DFT results

| formula | symmetry | method | K_0 [GPa] |
|---|---|---|---|
| hexagonal LaNbInC | P63mc, no. 186 | SevenNet-0 (machine-learned potential) | 79 |
| monoclinic ScGaSi2O7 | C2, no. 5 | PBE | 160 |